DFT results

PBEsol on HSE06 geometries predicts that the Ge–Nb complex (Ge_Zr–Nb_Zr) in monoclinic O2Zr (charge -2, spin 1/2, about C1 symmetry, nucleus: O with 1 Ge at 1.98 Å, 1 Nb at 2.00 Å and 1 Zr at 2.05 Å, 2.0 Å from the atom with the most spin) has an isotropic ¹⁷O HFCC of 2.28 MHz, a ¹⁷O dipolar hyperfine coupling T (A∥ = a_iso + 2T) of -0.93 MHz, a ¹⁷O CQ of 1.24 MHz and a local spin population from Voronoi analysis of 0.007 electrons.
PBEsol on HSE06 geometries predicts that the C–Mg complex (C_Al–Mg_Al) in corundum (Al2O3) (charge -1, spin 1/2, about C1 symmetry, nucleus: O with 1 C at 1.40 Å and 3 Al at 1.93 to 2.23 Å, 1.4 Å from the atom with the most spin) has an isotropic ¹⁷O HFCC of -33.2 MHz, a ¹⁷O dipolar hyperfine coupling T (A∥ = a_iso + 2T) of -11.9 MHz, a ¹⁷O CQ of -8.87 MHz and a local spin population from Voronoi analysis of 0.068 electrons.
r²SCAN on HSE06 geometries predicts that a substitutional Rh impurity at the Hf site in ordered Hf0.5Zr0.5O2 (space group Pc, no. 7) (polar orthorhombic phase, Hf and Zr in alternate (001) planes, charge -2, spin 1/2, about C1 symmetry, nucleus: O with 2 Zr at 2.05 to 2.17 Å and 1 Hf at 2.09 Å, 2.64 Å from the atom with the most spin) (remark: in a test radical the isotropic part was over 25% off the all-electron value) has an isotropic ¹⁷O HFCC of -24.2 MHz and a ¹⁷O dipolar hyperfine coupling T (A∥ = a_iso + 2T) of -4.74 MHz.
DD-PBE0 on HSE06 geometries predicts that an interstitial Rh atom in monoclinic HfO2 (space group P2_1/c, no. 14) (charge +2, spin 1/2, about Ci symmetry, nucleus: O with 1 Rh at 2.01 Å and 3 Hf at 2.16 to 2.19 Å, 2.01 Å from the atom with the most spin, mean of 2 alike) has an isotropic ¹⁷O HFCC of -2.30 MHz, a ¹⁷O dipolar hyperfine coupling T (A∥ = a_iso + 2T) of -0.84 MHz, a ¹⁷O CQ of -4.71 MHz and a local spin population from Voronoi analysis of 0.001 electrons.